Computed values

r2SCAN gives cadmium cyanamide (CdCN2) (R-3m) a net magnetization of 0.00 μB per atom.
r2SCAN predicts that Ir5La (Imma) has a net magnetization of 0.00 μB per atom.
r2SCAN gives Hg2Pt (P4/mmm) a net magnetization of 0.00 μB per atom.
PBEsol gives Hf3TeSe (I4mm) a net magnetization of 0.00 μB per atom.
r2SCAN gives ScLu2Ba4HO7I2 (I4mm) a net magnetization of 0.00 μB per atom.
r2SCAN0 predicts that Sc5Lu5CaSiO18 (Cm) has a net magnetization of 0.00 μB per atom.
r2SCAN gives CaHf4N6 (P2/m) a net magnetization of 0.00 μB per atom.
r2SCAN gives La13Cs11N2Se6S17 (Pm) a net magnetization of 0.00 μB per atom.
r2SCAN gives Ga3Nb8C7 (R-3m) a net magnetization of 0.00 μB per atom.
r2SCAN gives AlNiTa (Cmcm) (remark: the magnetic order is undecided) a net magnetization of 0.00 μB per atom.
r2SCANh predicts that Be8Ge7AsP16 (P-4) has a net magnetization of 0.00 μB per atom.
r2SCAN predicts that FeBaSb2 (I4/mmm) has a net magnetization of 0.00 μB per atom.
r2SCAN gives MgLi6O4 (Fd-3m) a net magnetization of 0.00 μB per atom.
r2SCAN gives RuNi2Ta (P4/mmm) a net magnetization of 0.14 μB per atom.
r2SCAN+rVV10 predicts that ZnThSbN (P4/nmm) has a net magnetization of 0.00 μB per atom.
r2SCAN predicts that Fe3CuYSr4O11 (I4mm) has a net magnetization of 0.00 μB per atom.
r2SCAN+rVV10 predicts that palladium disulfide (PdS2) (P-1) has a net magnetization of 0.00 μB per atom.
r2SCAN gives Rh3LaO6 (C2/m) a net magnetization of 0.00 μB per atom.
r2SCAN gives Na4Se2S (P42/mcm) a net magnetization of 0.00 μB per atom.
r2SCAN+rVV10 gives AlTeI (Pnma) a net magnetization of 0.00 μB per atom.
r2SCAN gives MoZr15O6N18 (R3) a net magnetization of 0.00 μB per atom.
vdW-DF-cx gives silicon monotelluride (SiTe) (Cmc21) a net magnetization of 0.00 μB per atom.
r2SCAN+rVV10 gives Sn3In8Zn4MoSb15Te (Cm) (remark: the magnetic order is undecided) a net magnetization of 0.09 μB per atom.
r2SCAN gives ReSrO4 (Ama2) (remark: the magnetic order is undecided) a net magnetization of 0.04 μB per atom.
r2SCAN+rVV10 gives CdSr2As2 (Cmc21) a net magnetization of 0.00 μB per atom.
r2SCAN gives Ta12Na5N20 (C2/m) a net magnetization of 0.00 μB per atom.
r2SCAN+rVV10 gives Sn3S2O24Se4 (P-1) a net magnetization of 0.00 μB per atom.
r2SCAN+rVV10 predicts that Mo4CdHgCa2O16 (P-4) has a net magnetization of 0.00 μB per atom.
r2SCAN gives Pt5YSi (P4/mmm) a net magnetization of 0.00 μB per atom.
PBEsol predicts that alpha-bismuth niobate has a net magnetization of 0.00 μB per atom.
r2SCAN gives MoBSb (C2/m) a net magnetization of 0.00 μB per atom.
LDA predicts that InPd7 (Fm-3m) has a net magnetization of 0.00 μB per atom.